First-principles data

According to PBEsol (partly with r²SCAN force constants) + T-matrix and Boltzmann transport, a Si substitutional on Ga (Si_Ga) in cubic gallium arsenide (defects of charge +1 at 1 × 10²⁰ cm⁻³, no scattering by free electrons or holes) (remark: the same calculation in r2SCAN missed its lab check on dopants that give free carriers; the defect's scattering is probably a little low) has a ⟨τ_ph-def⁻¹⟩ at 0.5 THz (IFC perturbation only) of 0.0021 ns⁻¹, a ⟨τ_ph-def⁻¹⟩ at 1 THz (IFC perturbation only) of 0.042 ns⁻¹, a ⟨τ_ph-def⁻¹⟩ at 1.5 THz (IFC perturbation only) of 0.75 ns⁻¹, a ⟨τ_ph-def⁻¹⟩ at 2 THz (IFC perturbation only) of 7.5 ns⁻¹, a ⟨τ_ph-def⁻¹⟩ at 3 THz (IFC perturbation only) of 26 ns⁻¹ and a ⟨τ_ph-def⁻¹⟩ at 4 THz (IFC perturbation only) of 1.2 ns⁻¹.
According to r²SCAN + T-matrix and Boltzmann transport, a H interstitial (Hᵢ) in diamond cubic silicon (space group Fd3̄m, cubic) (defects of charge -1 at 1 × 10²⁰ cm⁻³, no scattering by free electrons or holes) (remark: this method missed its lab check on dopants that give free carriers) has a ⟨τ_ph-def⁻¹⟩ at 1 THz (IFC perturbation only) of 0.020 ns⁻¹, a ⟨τ_ph-def⁻¹⟩ at 1.5 THz (IFC perturbation only) of 0.11 ns⁻¹, a ⟨τ_ph-def⁻¹⟩ at 2 THz (IFC perturbation only) of 0.41 ns⁻¹, a ⟨τ_ph-def⁻¹⟩ at 3 THz (IFC perturbation only) of 8.3 ns⁻¹, a ⟨τ_ph-def⁻¹⟩ at 4 THz (IFC perturbation only) of 85 ns⁻¹ and a ⟨τ_ph-def⁻¹⟩ at 6 THz (IFC perturbation only) of 45 ns⁻¹.
At the r²SCAN + T-matrix and Boltzmann transport level, a C substitutional on N (C_N) in BN (boron nitride) (space group F4̄3m, cubic) (defects of charge -1 at 1 × 10²⁰ cm⁻³, no scattering by free electrons or holes) (remark: this method missed its lab check on dopants that give free carriers; the defect's scattering is probably a little low) shows a ⟨τ_ph-def⁻¹⟩ at 3 THz (IFC perturbation only) of 0.00098 ns⁻¹, a ⟨τ_ph-def⁻¹⟩ at 4 THz (IFC perturbation only) of 0.0039 ns⁻¹, a ⟨τ_ph-def⁻¹⟩ at 6 THz (IFC perturbation only) of 0.027 ns⁻¹, a ⟨τ_ph-def⁻¹⟩ at 8 THz (IFC perturbation only) of 0.092 ns⁻¹, a ⟨τ_ph-def⁻¹⟩ at 12 THz (IFC perturbation only) of 0.47 ns⁻¹ and a ⟨τ_ph-def⁻¹⟩ at 16 THz (IFC perturbation only) of 2.5 ns⁻¹.
According to r²SCAN + T-matrix and Boltzmann transport, Mg on Ga's site in alpha-Ga2O3 (space group R-3c) (charge -1, no free-carrier scattering, 1e20 defects/cm³) (remark: this method missed its lab check on dopants that give free carriers; the defect's scattering is probably a little low) has a ⟨τ_ph-def⁻¹⟩ at 1.5 THz (IFC perturbation only) of 0.043 ns⁻¹, a ⟨τ_ph-def⁻¹⟩ at 2 THz (IFC perturbation only) of 0.18 ns⁻¹, a ⟨τ_ph-def⁻¹⟩ at 3 THz (IFC perturbation only) of 1.5 ns⁻¹, a ⟨τ_ph-def⁻¹⟩ at 4 THz (IFC perturbation only) of 8.9 ns⁻¹, a ⟨τ_ph-def⁻¹⟩ at 6 THz (IFC perturbation only) of 10 ns⁻¹ and a ⟨τ_ph-def⁻¹⟩ at 8 THz (IFC perturbation only) of 32 ns⁻¹.